Simulation summary

Within PBEsol, PdNiGeSi [Pmn21] is found to have a formation energy of -0.48 eV/atom.